When MoOF4 adsorbed on hydroxylated m-ZrO₂(-111) with 4.5 bridging OH/nm² (1.33 nm² cell) is calculated with r2SCAN+rVV10 (remark: includes a rearrangement of the surface), the d(F_ads–Zr_surf), shortest is 2.07 Å, the d(Mo_ads–O_surf), shortest is 1.96 Å, the d(F_ads–H_surf), shortest is 2.15 Å, the adsorption-induced elongation of the molecule's longest-stretched Mo-F bond is 20 % and the Q_Bader(adsorbate) is -0.48 e.